Calculated properties

Crystal, System, Functional, Remark, Bond length B-Cl [Å], Shortest bond length B-W (to the surface) [Å], Longest bond length B-W (to the surface) [Å], Height above the adsorbate-free surface's top heavy atom [Å]
clean W(110), "B atom (in BCl; bonded to Cl, and to 4 W of the surface) of reacted BCl3 (split into BCl (on W) and 2 × Cl (on W)), adsorption density 0.88 nm⁻²", r2SCAN+rVV10, other products may be lower, 1.78, 2.20, 2.54, 1.5